Calculated properties

F3Pb (Fm-3m, cubic)
functional: DFT-r2SCAN
atomic volume: 23 A^3/atom

Br4Cl2ReTl2 (C2/m, monoclinic), (0 0 1)-oriented surface, 11.8 Å thick film
functional: HLE16
remark: not the ground state
ionisation energy: 7.9 eV

HfInNb (I4mm, tetragonal), (1 1 0)-oriented surface, 7.5 Å thick film
functional: DFT-HSE06
remark: doubtful: it includes the strain energy of another functional's geometry
surface energy: 1.9 J m-2

Pt2Ti (Immm, orthorhombic), (0 1 0)-oriented surface, 7.5 Å thick film
functional: DFT-HSE06
computed bandgap energy: 0.0 eV

Hf4Sb2AsP (P-3m1), neutral As interstitial, 32-atom cell, from the pure elements
functional: DFT-HSE06
remark: doubtful: it includes the strain energy of another functional's geometry
formation energy: 3.6 eV

CuFePd2 (I4/mmm, tetragonal), (1 0 0)-oriented surface, 7.8 Å thick film
functional: DFT-HSE06
WF: 4.6 eV

CsAuCdSe2 (C2/m), neutral Cd-on-Au antisite, 30-atom cell
functional: DFT-HSE06
computed widest band gap in the vicinity of the Fermi level: 2.096 eV
computed HOMO-LUMO gap: 0.000 eV

AsCsK2O4 (I-42m, tetragonal)
functional: DFT-HSE06
computed smallest direct gap: 5.236 eV
hole effective mass m_h* harmonically averaged over directions: 3.780 m₀

Mg4AgGa5 (P4/mmm), (101) surface, 11.9 Å film
functional: SevenNet-0 (machine-learned potential)
remark: doubtful: the cells may differ in a second way, such as a distortion that only some of them made, so their differences needn't come from the stated change
surface energy: 0.6 J m-2

CaF6In, (001) surface slab, ~13 Å thick, outermost F replaced by Br
functional: DFT-r2SCAN
computed bandgap energy: 0.0 eV

Ni3Sb (Pm-3m, cubic)
functional: DFT-PBEsol
E_form: -0.2 eV atom⁻¹
expt.: Ni3Sb (δ, Pmmn): formation enthalpy = -75.3 kJ/mol

CoFe (Pm-3m, cubic), (1 1 0)-oriented surface, 9.9 Å thick film
functional: HSE12s
WF: 4.8 eV

CsK2CdF5 (Immm), neutral K interstitial, 36-atom cell
functional: r²SCAN+rVV10
computed widest band gap in the vicinity of the Fermi level: 4.996 eV
computed HOMO-LUMO gap: 0.000 eV

KFeCl3 (C2/m)
functional: DFT-PBEsol
Debye temperature from elastic wave velocities: 176.0 K

ZrCu2In, (110) film, about 9 Å thick, with Ag for the outermost Cu
functional: HISS
computed bandgap energy: 0.0 eV

Ni2SrZn3 (Cmcm, orthorhombic)
functional: DFT-PBEsol
atomic volume: 17 A^3/atom

O7PV3, (11-20) surface slab, thickness: approx. 8 Å, indexing: ordered cell, substitution: Mn for outermost V
functional: PBEsol+U
ionisation energy: 4.5 eV

IrZr (Cmcm, orthorhombic), (0 0 1)-oriented surface, 4.3 Å thick film
functional: DFT (LDA)
WF: 3.6 eV

Mg2ScZn (F-43m), neutral Sc-on-Mg antisite (next to 4 Mg and 4 Zn), 32-atom cell
functional: DFT (LDA)
N(E) within ~0.4 eV of E_F: 0.506 states/eV per atom

Ba3Ga2 (P4/mbm, tetragonal)
functional: DFT-r2SCAN
N(E) within ~0.4 eV of E_F: 1.123 states/eV per atom

Cu5Si (P-62m), (10-10) surface, 7.6 Å film
functional: DFT (LDA)
WF: 4.8 eV

AgCl3Mg (R-3, rhombohedral), (11-20)-oriented surface, 9.7 Å thick film
functional: r²SCAN+D4
ionisation energy: 7.2 eV

Cr2TaW (Fm-3m, cubic), iron-for-chromium substitution, 1 out of 16
functional: DFT-HSE06
N(E) within ~0.4 eV of E_F: 0.499 states/eV per atom

FePd4Pt4 (I4/mmm, tetragonal), (1 1 0)-oriented surface, 17.4 Å thick film
functional: DFT-r2SCAN
computed bandgap energy: 0.0 eV

V3Cu (Cmmm)
functional: DFT-PBEsol
bulk modulus B_0: 189 GPa

CoNb (Pnma, orthorhombic), (0 1 0)-oriented surface, 7.9 Å thick film
functional: DFT-r2SCAN
surface energy: 2.7 J m-2

AlB8Ta3 (P6/mmm, hexagonal), neutral vacant aluminum site, periodic cell with 48 atoms
functional: DFT-HSE06
N(E) within ~0.4 eV of E_F: 0.197 states/eV per atom

Ba2Mg3O6Sr (C2, monoclinic)
functional: WC
E_form: -2.8 eV atom⁻¹

AlAu3Ca2Ga4 (C222, orthorhombic), tin-for-gallium substitution (site 2 of 3), 1 out of 12
functional: DFT-PBEsol
ΔE_sub: 0.2 eV

Ge2La2NSc2 (I4/mmm, tetragonal), neutral germanium antisite on the scandium site, periodic cell with 35 atoms
functional: HSEsol
N(E) within ~0.4 eV of E_F: 0.433 states/eV per atom

CrNa3O4 (I-42m, tetragonal)
functional: PET-OMat-S (machine-learned potential)
lowest optical-branch frequency at the BZ center (negative for an imaginary mode): 122.0 cm-1

PdTa2Ti5 (Fmm2, orthorhombic), neutral oxygen interstitial, periodic cell with 32 atoms
functional: DFT (LDA)
N(E) within ~0.4 eV of E_F: 1.288 states/eV per atom